Relaxed structures from a DFT study of Cu on Zn's site at the threading screw (c-type) dislocation in ZnO (P63mc)

They can include metastable forms and reference structures, such as a clean host or a free molecule. Learned potentials proposed many of the starting structures, and made any amorphous part.

The defect in the dipole's cell (CuO336Zn335, charge +1), relaxed in r2SCAN:
672
Lattice="17.7143 -19.567 2.6031 20.9673 19.567 -2.603 0 0 10.4225" pbc="T T T"
O 27.645 12.129 -1.484
O 18.027 12.128 -1.378
O 21.224 12.134 -1.253
O 24.439 12.137 -1.29
O 16.403 14.923 -1.332
Zn 14.749 10.256 -1.071
O 19.595 14.97 -1.126
O 22.822 14.958 -1.082
Zn 16.391 7.486 -0.865
Zn 27.695 10.25 -0.908
Zn 26.077 7.449 -0.781
Zn 17.997 10.244 -0.788
Zn 16.357 13.003 -0.83
O 21.175 17.766 -0.791
Zn 19.608 7.439 -0.677
Zn 21.225 10.248 -0.673
Zn 24.46 10.252 -0.714
Zn 26.085 13.048 -0.697
Zn 24.473 4.648 -0.554
Zn 17.989 4.653 -0.595
Zn 22.847 7.447 -0.649
Zn 22.841 13.048 -0.582
Zn 19.602 13.054 -0.625
Zn 21.229 4.653 -0.496
Zn 17.954 15.837 -0.486
Zn 21.209 15.835 -0.367
O 35.582 1.848 -0.189
Zn 22.859 1.871 -0.248
O 5.118 4.656 -0.104
Zn 1.86 0.904 0.124
Zn 5.104 0.896 0.107
O 8.298 4.78 0.084
Zn 14.596 -0.888 0.171
Zn 27.569 -0.784 0.236
Zn 8.306 0.852 0.191
Zn 37.286 0.897 0.194
O 9.763 2.13 0.172
O 32.222 1.753 0.34
O 34.023 4.623 0.293
Zn 34.005 0.817 0.406
O 9.992 7.471 0.411
Zn 16.345 -3.663 0.508
Zn 26.04 -3.655 0.528
Zn 6.723 3.671 0.504
O 11.449 -4.641 0.617
Cu 30.868 -1.566 0.61
O 11.645 4.653 0.596
O 11.599 10.283 0.557
O 30.947 -4.61 0.698
Zn 11.536 1.546 0.749
O 30.816 4.641 0.738
O 13.214 7.478 0.778
Zn 27.615 -6.527 0.927
Zn 13.128 -3.584 0.853
Zn 9.826 3.927 0.921
Zn 8.281 6.586 0.851
O 29.243 7.448 0.927
O 14.806 10.298 0.911
Zn 29.159 -3.825 0.981
Zn 32.487 3.628 1.042
O 8.273 -4.608 1.093
O 13.444 1.996 1.073
O 14.835 4.701 1.125
O 16.425 7.48 1.114
O 27.63 10.247 1.071
O 16.385 13.138 1.139
Zn 11.564 -6.491 1.246
O 32.64 -1.895 1.154
O 9.95 -1.708 1.203
O 29.223 1.81 1.179
O 27.61 4.643 1.168
Zn 11.538 6.532 1.209
O 26.021 7.449 1.196
O 18.014 10.295 1.187
Zn 30.855 -6.499 1.316
O 19.611 7.443 1.302
O 22.824 7.444 1.331
O 21.215 10.275 1.305
O 24.422 10.278 1.265
O 26.03 13.094 1.285
Zn 9.949 -9.315 1.392
O 5.088 -4.61 1.413
O 17.995 4.613 1.385
O 24.439 4.613 1.428
Zn 30.915 6.505 1.379
Zn 13.137 9.348 1.376
O 19.605 13.115 1.351
O 22.814 13.094 1.396
Zn 9.969 -3.685 1.51
O 21.217 4.615 1.484
Zn 29.301 9.32 1.548
O 17.965 15.936 1.483
Zn 8.347 -6.505 1.619
O 6.696 -1.807 1.586
O 16.359 1.77 1.647
O 26.086 1.795 1.615
Zn 29.293 3.743 1.615
Zn 13.148 3.83 1.645
Zn 14.753 6.59 1.644
Zn 14.721 12.153 1.555
O 21.188 15.899 1.608
O 19.6 1.803 1.727
O 22.848 1.802 1.734
Zn 27.682 6.534 1.719
Zn 16.359 9.356 1.7
Zn 32.419 -3.776 1.755
O 3.47 -1.805 1.76
O 35.598 -1.767 1.802
Zn 30.877 0.958 1.759
Zn 26.056 9.319 1.806
Zn 27.661 12.087 1.755
Zn 17.959 12.152 1.842
Zn 16.27 14.987 1.826
Zn 17.969 6.52 1.892
Zn 24.451 6.518 1.945
Zn 19.59 9.325 1.887
Zn 22.828 9.324 1.927
Zn 24.443 12.128 1.942
Zn 6.752 -3.738 2.01
O 21.202 -0.984 2.05
Zn 16.336 3.723 1.98
Zn 26.085 3.729 2.039
Zn 21.212 6.521 1.997
Zn 21.199 12.128 1.977
O 17.927 -0.995 2.066
O 24.456 -0.992 2.07
O 1.856 0.978 2.107
O 5.122 0.986 2.096
Zn 19.548 14.934 2.114
Zn 22.813 14.917 2.147
Zn 3.496 -3.733 2.188
O 14.562 -1.05 2.207
O 27.628 -0.999 2.201
O 30.649 -0.92 2.244
O 8.35 1.018 2.194
O 37.271 0.982 2.176
Zn 19.585 3.731 2.16
Zn 22.835 3.727 2.174
O 19.576 -3.756 2.347
Zn 8.251 -0.92 2.278
Zn 11.05 -0.632 2.262
Zn 14.638 0.957 2.271
Zn 27.722 0.954 2.282
O 22.831 -3.755 2.364
Zn 17.967 0.945 2.435
Zn 24.479 0.949 2.435
O 33.976 0.987 2.404
Zn 21.151 17.7 2.417
O 19.572 -14.919 2.459
O 21.204 -6.531 2.542
O 16.322 -3.756 2.487
O 26.078 -3.746 2.515
Zn 1.857 -0.952 2.517
Zn 5.108 -0.956 2.452
Zn 33.876 -1.005 2.513
Zn 37.262 -0.957 2.546
Zn 21.219 0.947 2.462
O 6.748 3.761 2.494
O 16.301 -14.933 2.579
O 17.952 -12.14 2.648
O 21.203 -12.121 2.605
O 19.582 -9.331 2.637
O 17.963 -6.535 2.601
O 24.458 -6.53 2.639
O 24.424 -12.07 2.718
O 22.819 -9.306 2.665
O 11.544 1.128 2.696
O 14.709 -12.132 2.846
O 16.346 -9.347 2.762
O 14.724 -6.575 2.813
O 13.076 -3.797 2.841
Zn 16.293 -1.808 2.836
Zn 19.567 -1.832 2.777
Zn 22.818 -1.829 2.792
Zn 3.492 1.827 2.822
O 8.349 6.577 2.828
O 26.079 -9.313 2.851
O 27.691 -6.513 2.906
O 29.284 -3.743 2.93
Zn 26.024 -1.816 2.934
Zn 6.713 1.83 2.917
O 9.949 3.857 2.873
Zn 17.967 -15.885 3.05
Zn 21.203 -15.885 3.007
O 13.102 -9.324 3.03
Zn 21.196 -4.626 3.043
Zn 35.681 1.793 3.008
O 32.467 3.781 3.021
Zn 17.972 -4.625 3.106
Zn 24.423 -4.625 3.127
Zn 5.1 4.638 3.116
Zn 19.593 -13.084 3.196
Zn 22.812 -13.077 3.232
O 11.477 -12.124 3.161
Zn 19.594 -7.446 3.219
Zn 22.808 -7.427 3.244
O 11.489 -6.507 3.226
Zn 29.204 -1.784 3.151
Zn 9.816 1.927 3.22
O 11.601 6.503 3.192
Zn 14.738 -15.916 3.257
Zn 16.365 -13.093 3.317
Zn 17.991 -10.279 3.307
Zn 21.203 -10.261 3.262
Zn 16.39 -7.464 3.347
O 30.925 -6.449 3.303
Zn 14.774 -4.673 3.309
Zn 24.407 -10.221 3.377
O 9.885 -9.313 3.371
Zn 26.024 -7.435 3.427
Zn 27.598 -4.622 3.429
Zn 13.19 -1.933 3.4
Zn 8.253 4.691 3.388
O 30.855 6.5 3.359
O 13.207 9.302 3.356
Zn 14.767 -10.265 3.501
O 9.76 -3.833 3.48
Zn 34.158 4.667 3.48
O 29.247 9.308 3.528
O 14.82 12.116 3.531
Zn 13.147 -13.083 3.583
Zn 27.645 -10.228 3.633
Zn 13.166 -7.449 3.649
O 8.247 -6.545 3.599
Zn 32.595 1.906 3.552
O 13.144 3.592 3.614
O 29.183 3.784 3.595
O 14.789 6.463 3.618
Zn 9.927 7.458 3.628
Zn 29.247 -7.41 3.741
O 32.445 -3.492 3.718
O 30.82 1.177 3.723
O 27.62 6.524 3.699
O 16.41 9.289 3.676
O 27.629 12.109 3.734
Zn 11.554 -10.261 3.812
Zn 11.541 -4.618 3.814
Zn 11.477 4.646 3.85
O 26.025 9.315 3.784
Zn 11.543 10.272 3.789
O 18.033 12.108 3.816
O 16.454 14.936 3.796
Zn 30.794 -4.596 3.92
O 18.004 6.463 3.87
O 24.43 6.469 3.925
O 19.625 9.286 3.865
O 22.831 9.301 3.906
O 24.437 12.142 3.921
Zn 9.948 -7.451 4.016
O 6.667 -3.646 4
O 11.341 -1.377 3.967
O 16.378 3.645 3.958
O 26.043 3.636 4.024
Zn 30.93 4.626 3.959
O 21.223 6.473 3.975
Zn 13.123 7.445 4.024
O 21.228 12.125 3.957
O 19.601 3.67 4.138
Zn 29.305 7.444 4.145
Zn 14.75 10.243 4.146
O 19.612 14.948 4.096
O 22.835 14.957 4.128
O 3.447 -3.67 4.167
O 22.826 3.663 4.152
Zn 9.548 -2.136 4.349
O 8.163 -0.791 4.259
O 14.627 0.839 4.272
O 27.646 0.786 4.278
Zn 12.794 1.73 4.328
Zn 29.174 1.983 4.312
Zn 14.695 4.612 4.318
Zn 16.352 7.43 4.342
Zn 27.685 10.231 4.311
Zn 16.376 13.034 4.329
Zn 8.267 -4.757 4.375
O 5.036 -0.877 4.432
O 17.953 0.887 4.413
O 21.215 0.887 4.442
O 24.458 0.867 4.417
Zn 27.651 4.708 4.419
Zn 26.051 7.464 4.435
Zn 17.983 10.229 4.408
O 21.211 17.762 4.401
O 1.81 -0.892 4.496
O 33.804 -0.886 4.5
O 37.214 -0.89 4.523
Zn 19.59 7.43 4.528
Zn 21.215 10.238 4.535
Zn 24.448 10.26 4.497
Zn 26.082 13.057 4.514
Zn 5.091 -4.649 4.638
Zn 17.947 4.634 4.618
Zn 22.833 7.442 4.561
Zn 19.599 13.033 4.581
Zn 22.838 13.048 4.628
Zn 21.21 4.645 4.712
Zn 24.456 4.639 4.654
Zn 17.968 15.813 4.722
O 16.361 -1.876 4.825
O 19.617 -1.875 4.759
O 22.902 -1.874 4.775
Zn 31.968 -1.802 4.752
O 3.496 1.872 4.805
Zn 16.257 1.853 4.778
Zn 21.222 15.834 4.83
Zn 6.661 -1.868 4.907
O 26.248 -1.86 4.916
Zn 35.528 -1.851 4.92
Zn 26.099 1.845 4.874
O 6.798 1.865 4.902
Zn 19.575 1.867 4.945
O 17.957 -15.82 5.03
O 21.21 -15.816 4.989
O 21.236 -4.646 5.024
Zn 3.444 -1.875 4.993
O 35.62 1.845 5.002
Zn 22.843 1.86 4.958
O 17.973 -4.649 5.087
O 24.519 -4.638 5.111
O 29.784 -1.839 5.096
O 10.123 1.888 5.15
O 5.142 4.645 5.1
O 14.713 -15.837 5.236
O 19.595 -13.039 5.176
O 22.837 -13.023 5.213
O 21.221 -10.233 5.242
O 19.601 -7.443 5.199
O 22.855 -7.423 5.224
O 16.345 -13.046 5.297
O 17.984 -10.261 5.286
O 16.381 -7.487 5.325
O 14.791 -4.77 5.289
Zn 17.994 -0.893 5.286
Zn 21.248 -0.906 5.276
Zn 24.536 -0.902 5.304
Zn 27.957 -0.908 5.347
Zn 1.87 0.9 5.336
Zn 5.135 0.895 5.323
O 24.461 -10.209 5.355
O 26.113 -7.423 5.406
O 27.809 -4.609 5.404
O 13.325 -2.119 5.374
Zn 14.788 -0.847 5.389
Zn 8.476 0.89 5.398
Zn 37.298 0.883 5.412
O 8.4 4.658 5.359
Zn 17.958 -17.742 5.466
O 14.731 -10.239 5.48
O 34.112 4.736 5.465
O 13.117 -13.017 5.559
O 27.709 -10.235 5.611
O 13.099 -7.455 5.633
Zn 19.608 -3.677 5.58
Zn 22.854 -3.681 5.589
Zn 34.061 0.818 5.586
O 32.562 2.073 5.55
O 10.004 7.452 5.609
Zn 19.595 -14.94 5.691
O 29.35 -7.437 5.722
Zn 16.37 -3.663 5.698
Zn 26.102 -3.663 5.749
Zn 6.739 3.666 5.734
Zn 16.374 -14.946 5.812
Zn 21.205 -12.114 5.837
O 11.495 -10.258 5.793
Zn 17.997 -6.48 5.827
Zn 21.215 -6.476 5.775
O 11.443 -4.639 5.812
O 11.631 4.645 5.822
O 11.6 10.256 5.769
Zn 17.995 -12.136 5.881
Zn 19.602 -9.299 5.869
Zn 22.813 -9.279 5.901
Zn 24.45 -6.469 5.874
O 31.023 -4.635 5.906
Zn 24.401 -12.083 5.963
Zn 16.402 -9.331 5.996
O 9.876 -7.458 6
Zn 11.551 -1.534 5.958
O 30.827 4.643 5.961
Zn 8.331 6.5 6.046
O 13.201 7.445 6.001
Zn 14.788 -12.112 6.07
Zn 26.045 -9.285 6.08
Zn 14.813 -6.572 6.064
Zn 27.681 -6.462 6.12
Zn 13.265 -3.915 6.128
Zn 29.36 -3.565 6.089
Zn 9.953 3.592 6.066
O 29.237 7.47 6.129
O 14.807 10.25 6.124
Zn 30.916 1.542 6.244
Zn 13.166 -9.32 6.259
O 9.641 -1.985 6.292
O 29.077 1.944 6.326
Zn 32.615 3.882 6.337
O 14.811 4.612 6.291
O 16.409 7.435 6.319
O 27.646 10.288 6.29
O 16.477 12.957 6.308
Zn 11.564 -12.126 6.397
Zn 11.553 -6.516 6.429
O 8.253 -4.687 6.351
O 13.136 1.715 6.399
O 27.597 4.688 6.4
Zn 11.521 6.497 6.447
O 26.019 7.474 6.414
O 18.038 10.212 6.386
O 19.622 7.416 6.508
O 22.83 7.44 6.541
O 21.23 10.261 6.516
O 24.432 10.287 6.476
O 26.053 13.111 6.494
Zn 9.952 -9.327 6.601
Zn 30.862 -6.489 6.562
O 5.09 -4.601 6.619
O 17.996 4.61 6.602
O 24.442 4.611 6.635
Zn 30.909 6.536 6.566
Zn 13.135 9.316 6.588
O 19.635 13.081 6.564
O 22.838 13.093 6.607
O 32.498 -1.759 6.726
Zn 13.116 3.692 6.709
O 21.225 4.607 6.694
Zn 14.748 12.112 6.739
O 18.034 15.907 6.718
O 16.387 1.809 6.776
Zn 14.739 6.508 6.818
Zn 29.309 9.34 6.759
O 21.243 15.898 6.811
Zn 8.336 -6.577 6.867
Zn 9.942 -3.817 6.865
Zn 32.49 -3.767 6.902
O 6.727 -1.761 6.88
O 35.717 -1.815 6.912
O 19.61 1.804 6.929
O 22.858 1.797 6.943
O 26.099 1.768 6.86
Zn 29.266 3.827 6.897
Zn 27.679 6.578 6.947
Zn 16.362 9.311 6.9
O 3.485 -1.798 6.975
Zn 26.073 9.348 7.02
Zn 17.972 6.516 7.1
Zn 19.621 9.287 7.103
Zn 22.848 9.319 7.137
Zn 18.04 12.038 7.067
Zn 16.518 14.699 7.129
Zn 6.753 -3.715 7.21
Zn 16.335 3.739 7.202
Zn 26.084 3.716 7.237
Zn 21.225 6.509 7.209
Zn 24.459 6.517 7.154
Zn 21.238 12.11 7.189
Zn 24.473 12.137 7.153
O 17.971 -0.987 7.275
O 21.242 -0.985 7.259
O 24.526 -0.997 7.285
O 1.864 0.984 7.32
O 5.147 1 7.308
Zn 19.636 14.897 7.316
Zn 3.503 -3.727 7.403
O 27.916 -1.083 7.365
O 14.743 -1.012 7.39
O 37.264 0.979 7.4
O 8.514 1.056 7.434
Zn 19.59 3.729 7.364
Zn 22.842 3.722 7.385
Zn 22.862 14.914 7.359
O 17.93 -17.701 7.451
Zn 8.452 -0.952 7.499
Zn 12.029 0.651 7.463
Zn 14.833 0.926 7.473
Zn 27.768 0.925 7.47
O 19.601 -3.752 7.561
O 22.858 -3.758 7.569
Zn 17.978 0.955 7.63
O 33.986 1.01 7.61
O 19.586 -14.923 7.672
O 16.346 -3.755 7.69
O 26.113 -3.76 7.726
Zn 1.876 -0.948 7.728
Zn 5.122 -0.94 7.676
Zn 34.216 -0.919 7.663
Zn 31.41 -0.657 7.749
Zn 21.224 0.947 7.67
Zn 24.478 0.946 7.657
O 6.759 3.761 7.713
Zn 21.26 17.685 7.65
O 16.325 -14.927 7.794
O 21.219 -12.129 7.817
O 19.594 -9.333 7.849
O 17.977 -6.535 7.808
O 21.218 -6.535 7.754
Zn 37.326 -0.963 7.75
O 17.969 -12.138 7.86
O 24.461 -12.12 7.939
O 22.836 -9.323 7.879
O 24.466 -6.531 7.852
O 11.55 -1.114 7.9
O 14.747 -12.089 8.049
O 16.365 -9.333 7.974
O 14.747 -6.563 8.041
Zn 19.607 -1.827 7.991
Zn 22.865 -1.833 7.99
Zn 26.139 -1.814 8.047
Zn 3.509 1.834 8.028
O 8.36 6.58 8.022
O 26.08 -9.335 8.058
O 27.7 -6.57 8.097
O 13.143 -3.847 8.08
O 29.344 -3.824 8.082
Zn 16.382 -1.823 8.108
Zn 6.786 1.814 8.068
O 10.005 3.805 8.055
Zn 21.219 -15.888 8.218
O 13.109 -9.311 8.24
O 30.83 1.043 8.212
Zn 35.684 1.815 8.245
Zn 17.981 -15.89 8.261
Zn 17.998 -4.628 8.307
Zn 21.222 -4.628 8.254
Zn 24.447 -4.623 8.345
O 32.468 3.75 8.304
Zn 5.11 4.628 8.338
Zn 14.752 -15.912 8.446
Zn 19.605 -13.088 8.41
Zn 22.824 -13.09 8.447
O 11.49 -12.103 8.38
Zn 19.607 -7.447 8.43
O 11.491 -6.489 8.413
Zn 13.275 -1.915 8.417
O 11.597 6.515 8.428
Zn 16.378 -13.087 8.527
Zn 18.002 -10.278 8.522
Zn 21.213 -10.268 8.474
Zn 22.821 -7.438 8.453
O 30.928 -6.497 8.542
Zn 8.309 4.68 8.526
O 30.846 6.496 8.548
Zn 24.422 -10.26 8.583
O 9.888 -9.285 8.583
Zn 16.414 -7.46 8.574
Zn 26.026 -7.457 8.628
Zn 14.84 -4.675 8.594
Zn 27.638 -4.68 8.571
Zn 29.153 -1.981 8.605
Zn 9.889 1.941 8.617
O 13.203 9.32 8.569
Zn 14.784 -10.234 8.719
O 13.32 3.841 8.68
Zn 34.176 4.656 8.744
O 29.249 9.305 8.738
O 14.818 12.129 8.725
Zn 13.193 -13.002 8.806
Zn 27.644 -10.254 8.84
Zn 13.169 -7.435 8.85
O 8.301 -6.451 8.843
O 32.731 -3.978 8.839
O 9.948 -3.577 8.834
Zn 32.547 1.863 8.761
O 14.837 6.553 8.799
Zn 9.921 7.456 8.849
O 29.253 3.632 8.868
O 27.65 6.483 8.923
O 16.424 9.331 8.882
Zn 11.557 -10.236 9.026
Zn 29.249 -7.44 8.962
Zn 11.543 4.627 9.02
O 26.04 9.307 8.997
Zn 11.531 10.265 8.999
Zn 11.616 -4.63 9.065
Zn 30.878 -4.609 9.123
O 18.019 6.48 9.083
O 24.441 6.475 9.133
O 19.63 9.297 9.083
O 22.836 9.305 9.117
Zn 9.969 -7.428 9.249
O 6.713 -3.638 9.189
O 31.136 -1.792 9.235
O 11.737 1.384 9.175
O 16.411 3.65 9.192
O 26.051 3.653 9.217
Zn 30.926 4.65 9.189
O 21.234 6.48 9.188
Zn 13.137 7.459 9.217
O 19.626 3.673 9.345
O 3.492 -3.668 9.382
O 22.842 3.67 9.364
Zn 29.313 7.448 9.372
Zn 8.401 -4.6 9.543
O 8.47 -0.834 9.499
O 14.908 0.795 9.455
O 27.703 0.813 9.462
Zn 6.741 -7.422 9.564
Zn 10.315 -1.719 9.553
O 34.25 -0.833 9.637
O 18.033 0.876 9.611
O 21.242 0.886 9.649
O 24.474 0.878 9.635
Zn 29.417 1.805 9.605
Zn 13.53 2.145 9.551
Zn 27.705 4.644 9.617
Zn 14.816 4.764 9.572
Zn 33.027 -2.307 9.682
O 1.89 -0.89 9.708
O 5.142 -0.883 9.654
O 37.36 -0.882 9.732
Zn 5.15 -4.631 9.852
O 19.569 -1.877 9.973
O 22.832 -1.885 9.972
O 26.086 -1.884 10.033
Zn 6.843 -1.847 10.01
O 3.479 1.878 10.011
Zn 26.124 1.873 10.048
O 16.272 -1.864 10.094
O 6.73 1.882 10.058
Zn 16.416 1.871 10.096
O 17.956 -15.819 10.242
O 21.214 -15.81 10.198
O 21.203 -4.652 10.234
Zn 3.532 -1.87 10.199
Zn 19.624 1.877 10.166
O 17.935 -4.647 10.291
O 24.465 -4.649 10.325
O 12.943 -1.884 10.348
Zn 35.793 -1.9 10.258
O 14.704 -15.829 10.434
O 19.586 -13.035 10.388
O 22.831 -13.033 10.426
O 19.577 -7.442 10.41
O 22.83 -7.433 10.432
O 16.337 -13.042 10.508
O 17.963 -10.247 10.501
O 21.206 -10.237 10.453
Zn 17.941 -0.895 10.504
Zn 21.2 -0.905 10.488
Zn 24.437 -0.9 10.508
O 24.444 -10.226 10.56
O 26.065 -7.462 10.609
O 16.335 -7.448 10.551
O 14.678 -4.653 10.565
O 27.668 -4.709 10.559
O 29.115 -1.976 10.593
Zn 17.962 -17.74 10.676
O 14.719 -10.239 10.698
O 13.11 -13.038 10.785
O 27.698 -10.239 10.823
O 13.081 -7.449 10.831
Zn 19.579 -3.681 10.789
Zn 22.815 -3.683 10.805
Zn 19.597 -14.938 10.901
O 29.317 -7.438 10.947
Zn 16.371 -14.943 11.017
Zn 21.203 -12.118 11.048
O 11.491 -10.256 11.005
Zn 17.977 -6.475 11.045
Zn 21.196 -6.481 10.985
Zn 17.986 -12.127 11.091
Zn 19.591 -9.298 11.081
Zn 22.804 -9.288 11.108
Zn 24.423 -6.479 11.08
Zn 24.406 -12.103 11.162
Zn 16.381 -9.304 11.208
O 9.885 -7.444 11.226
Zn 14.782 -12.111 11.291
Zn 26.023 -9.314 11.293
Zn 14.755 -6.492 11.26
Zn 13.159 -9.305 11.473
Zn 11.555 -12.123 11.604
O 17.925 -17.693 12.658
